Simulation summary

Task: estimate the rev-vdW-DF2 result for the reaction HCl* + O* → OH* + Cl* on Si-terminated hexagonal MoSi2(10-11).
Answer: breaking Cl-H bond distance at the TS 1.70 Å, d_TS(H-O), forming bond 1.12 Å, absolute value of the transition-state imaginary frequency, frozen slab 96 1/cm, net QTAIM charge on the adsorbate in the transition state -1.57 e and ZPE correction to the forward barrier 0.01 eV

Task: estimate the rev-vdW-DF2 result for the reaction HCl* + O* → OH* + Cl* on Co/Si-terminated CoSi2(110).
Answer: breaking Cl-H bond distance at the TS 1.44 Å, d_TS(H-O), forming bond 1.43 Å, absolute value of the transition-state imaginary frequency, frozen slab 219 1/cm, net QTAIM charge on the adsorbate in the transition state -1.54 e and ZPE correction to the forward barrier -0.03 eV